DFT results

SrRuGe₃ (space group I4mm) by rev-vdW-DF2 => DOS within ~0.2 eV of E_F 0.560 states/eV per atom
La₃P₂Se (space group Immm), constrained to the La₃P₂S lattice by HSE => DOS within ~0.2 eV of E_F 0.235 states/eV per atom
Ta₂WTi (space group F-43m) by r²SCAN => DOS within ~0.2 eV of E_F 1.363 states/eV per atom, average electron speed at the Fermi level 4.879 10⁵ m/s, Hill shear modulus 57.94 GPa, Young's modulus E in the Hill approximation 158.7 GPa, single-crystal elastic constant C11 266.4 GPa, single-crystal elastic constant C12 170.0 GPa
Nb₂Pt (space group I4/mcm), constrained to the Nb₂Co lattice by LDA (VWN) => DOS within ~0.2 eV of E_F 0.943 states/eV per atom
HfNb₃N₄ (space group Pmm2) by r²SCAN => DOS within ~0.2 eV of E_F 0.375 states/eV per atom
BaSrPdAg (space group Amm2), (001) biaxial strain, ε = +2% by r²SCAN => DOS within ~0.2 eV of E_F 0.511 states/eV per atom, average electron speed at the Fermi level 4.878 10⁵ m/s, elastic strain energy 3.799 meV/atom, average in-plane stress (σ_xx + σ_yy)/2 (tensile > 0) 0.949 GPa
MoSiN₂ (space group P3m1), constrained to the MoAlN₂ lattice by DFT-LDA => DOS within ~0.2 eV of E_F 0.174 states/eV per atom, average electron speed at the Fermi level 1.317 10⁵ m/s
Ti (space group P6/mmm), -2.4% [1-100] uniaxial strain by vdW-DF-cx (remark: doubtful: the average over energy may be far from the value at the Fermi level itself, and can even change the other way) => DOS within ~0.2 eV of E_F 0.998 states/eV per atom
Zn₄S₂SeTe (space group P4mm) by r²SCAN => DOS within ~0.2 eV of E_F 0.102 states/eV per atom
BaRuFeO6 (space group P312) by rMS-RPBEl => DOS within ~0.2 eV of E_F 0.477 states/eV per atom, electron spin polarization in an energy window around E_F -83.36 %, largest atomic spin magnetic moment 1.752 μB
purple plague (AuAl₂), (111) biaxial strain, ε = -0.5% by SCAN => DOS within ~0.2 eV of E_F 0.289 states/eV per atom, average electron speed at the Fermi level 11.37 10⁵ m/s, elastic strain energy 0.670 meV/atom, average in-plane stress (σ_xx + σ_yy)/2 (tensile > 0) -1.109 GPa
HfGe2 (space group P6222), on the lattice of TaGe2 by r²SCAN+SOC => DOS within ~0.2 eV of E_F 0.326 states/eV per atom